First-principles data

With r2SCAN, we obtain for the (10-10) kappa-phase Mo₄Zr₉O₃ surface (top layer Zr₄Mo, then 2 Mo) an E_vac − EF of 3.9 eV.
Calculations on a Co-for-Mg substitution in Mg₂SeS in #166 (in the growth limit that most favours this defect) with r2SCAN with HSE06 band edges yield an E_form at the VBM (q = +2) of 0.61 eV, an E_form at the VBM (q = +1) of 0.24 eV, an E_form at the VBM (q = 0) of 0.62 eV and an E_form at the VBM (q = -1) of 2.51 eV.
With r2SCAN+U, we obtain for the (001) MnRbP₂O₇ surface in #14 (top layer a half-occupied layer of O, then O, Rb, P, PO, O, Mn₂O₆, O, PO, P, Rb, O and 2 O) a γ_surf of 0.3 J/m2.
Calculations on the (001) InMg₂AgTe₄ surface in #121 (top layer a half-occupied layer of Mg, then 2 Te, from the bulk band edges) with r2SCAN+rVV10 yield an IP of 6.4 eV.
Calculations on the (10-1) Mg₅CuO₆ surface in #12 (top layer O, then CuMg₅O₄) with r2SCAN yield a directionally averaged tensile surface stress of 3.2 N/m.
Calculations on the (100) surface of Zr5BN4 in I4/m (ending in ZrN over ZrN, ZrN and ZrB) with r2SCAN yield an E_vac − EF of 2.2 eV.
Calculations on the (010) lithium titanyl phosphate surface in #62 (top layer a half-occupied layer of Li, then O, from the bulk band edges) with HSE06 yield an electron affinity χ of 2.7 eV.
With r2SCAN, we obtain for the (111) Hf₃Gd₄O₁₂ surface in #2 (top layer O, then O and O) an outward displacement of the outermost O atoms relative to the slab centre of -0.51 Å.
With r2SCAN, we obtain for Bi₃SbO₇ in #2 an E_hull of 0.0 meV/atom, an atomization energy per atom of 4.09 eV atom⁻¹, a density of 8.65 g/cm3 and an E_form (SOC) of -1.291 eV atom⁻¹.
Calculations on Ni diffusion via vacancies in AuNi₄Sc in #216 (path: the easiest) with r2SCAN on a learned potential's paths yield an Em of 0.92 eV.
With r2SCAN, we obtain for the (001) kotoite-type cadmium orthoborate surface (top layer Cd, then 2 O) a γ_surf of 0.9 J/m2.
With r2SCAN with HSE06 band edges, we obtain for a Mg-on-Ti antisite in MgTi₂O₁₀P₂ in #14 a no-phonon line energy for electron trapping by the defect in charge state -1 of 2.89 eV, an E_rel (e⁻ capture at q = -1) of 1.76 eV, an avg. phonon energy (e⁻ capture at q = -1) of 66 meV, a lower limit of the Huang-Rhys parameter for electron capture at q = -1 of 26.5, a classical activation energy for non-radiative electron capture by a centre of charge -1 of 0.18 eV and a PL peak position for radiative electron capture by the -1 charge state of 1.12 eV.